{"compound": "amorphous InGaZnO₄ quenched at 270 K/ps", "system": "H atom (neighbours Ga at 1.59 Å (which has 4 O), Ga at 1.74 Å (3 O); nearest O at 2.39 and 2.49 Å) at an O vacancy holding one H (charge 0; as H on metal; the missing O was bonded to 1 In and 2 Ga; nearest metals Ga at 1.7 Å, Ga at 1.7 Å, Zn at 2.9 Å, In at 3.4 Å and Zn at 3.5 Å)", "method": "HSE06 on r²SCAN geometries", "remark": "a learned potential made the glass; this form is never the stable one in HSE06", "net s spin on the atom (in its PAW sphere) [electrons]": 0.001}